Sc3ZrZn8 (P3m1) by r2SCAN → spontaneous magnetization 0.13 T, spin polarization at the Fermi level -5 %
triclinic Cr₃Ca₂O₈ (P-1) by r2SCAN+U → spontaneous magnetization 0.46 T
NaNpTaO6 (P-31c) by r2SCAN+U → spontaneous magnetization 0.090 T
Rb4PaNp3O12 (C2/m) by r2SCAN → spontaneous magnetization 0.071 T
Hf2VFeAl2 (Amm2) by r2SCAN → spontaneous magnetization 0.19 T, spin polarization at the Fermi level -5 %
CrZn2Al8 (C2/m) by r2SCAN → spontaneous magnetization 0.18 T, spin polarization at the Fermi level -1 %
Sr2Ni7 (R-3m) by r2SCAN → spontaneous magnetization 0.25 T, spin polarization at the Fermi level -56 %
Nb3Si(PO4)6 (R3) by r2SCAN → spontaneous magnetization 0.025 T